Computed values

| Compound | Symmetry | System | Method | Remark | E_vac − EF [eV] |
|---|---|---|---|---|---|
| Zr5Rh4Cu | P4/mmm | (110) surface, 9.3 Å film | PBEsol | - | 3.88 |
| CoPTe | P21/c | (001) face, film 11.5 angstroms in thickness | BLYP | - | 4.32 |
| TaHf2SSe5 | - | neutral S_Se defect (site 2 of 5) in a sheet, 27-atom simulation cell | optB88-vdW | doubtful | 5.09 |
| CuPd2Ta | I4/mmm | (100) face, film 5.8 angstroms in thickness | HSE06 | - | 4.77 |
| Co8N | Fm-3m | (111) face, film 8.2 angstroms in thickness | HSE06 | doubtful: the run may have ended in a false, metastable or unconverged electronic or spin state | 4.80 |
| Ga3RuSr2 | P63/mmc | (10-10) face, film 5.0 angstroms in thickness | HSE06 | doubtful | 2.27 |
| Zn7Cu2La3 | C2/m | (100) face, film 8.8 angstroms in thickness | LDA | - | 3.36 |
| MgCuP | P-62m | (10-10) surface, 16.3 Å film | PBEsol | - | 3.22 |
| GaTi6N | R-3 | (11-20) face, film 3.8 angstroms in thickness | PBEsol | - | 3.68 |
| AgPt5 | P4/mmm | (110) face, film 7.8 angstroms in thickness | PBEsol | - | 5.54 |
| InAg8Au2 | C2/m | (001) face, film 12.5 angstroms in thickness | PBEsol | - | 4.37 |
| Ga2NiSc | Cmcm | (010) face, film 9.5 angstroms in thickness | PBEsol | - | 3.48 |
| SnTi3 | Cmcm | (010) face, film 15.6 angstroms in thickness | HSE06 | - | 4.04 |
| Hf2ZrTiTe8 | - | neutral Hf vacancy in a sheet, 36-atom cell | LDA | - | 5.48 |
| GeO | - | As substituting for O in a sheet, 6.25% As | PBEsol | doubtful | 4.96 |
| ZrV3C4 | R-3m | (11-20) surface, 6.0 Å film | r²SCAN+SOC | - | 3.80 |
| Ru2YbSi2 | I4/mmm | (100) face, film 4.1 angstroms in thickness | PBEsol | - | 4.29 |
| Mn3Ga | P63/mmc | (10-10) surface, 8.8 Å film | PBEsol | not the ground state; doubtful | 4.68 |
| Rh3IrMg4 | R-3m | (10-10) face, film 6.3 angstroms in thickness | HSE06 | - | 4.07 |
| Ir2Mg | P63/mmc | (10-10) face, film 8.9 angstroms in thickness | HSE06 | - | 4.13 |
| Mg2AuSn | P4/mmm | (110) surface, 6.9 Å film | HSE03+SOC | - | 4.14 |
| ruthenium trioxide | P6322 | (11-20) face, film 11.8 angstroms in thickness | TM | - | 6.53 |
| Y2SbTe | R-3m | (11-20) face, film 8.6 angstroms in thickness | HSE06 | - | 3.33 |
| Al4Ti2Y | I4/mmm | (100) face, film 3.4 angstroms in thickness | rMS-RPBEl | - | 4.31 |
| Pt2Pd3Cu | P4/mmm | (101) surface, 10.7 Å film | optB88-vdW | - | 5.18 |
| In2Rh | I4/mcm | (101) face, film 6.4 angstroms in thickness | PBEsol | - | 4.45 |
| Au3Sb2 | - | (0001) surface slab, around 8 angstroms thick, outermost gold swapped out for platinum | HISS | - | 4.70 |
| AgAl3 | Pmmn | (100) surface, 4.4 Å film | vdW-DF-cx | doubtful | 4.10 |
| ZnPtSr | - | (10-10) surface slab, ~12 Å thick, indexed on the ordered crystal's axes, outermost Sr replaced by Ca | r2SCAN | - | 2.64 |
| CePd2In | P63/mmc | (10-10) surface, 4.0 Å film | r2SCAN | - | 3.30 |
| ZrRuFeSn | F-43m | (110) surface, 8.9 Å film | PBEsol | - | 4.22 |
| ZnAg2Sr | R-3m | (11-20) face, film 9.1 angstroms in thickness | BEEF-vdW | - | 3.67 |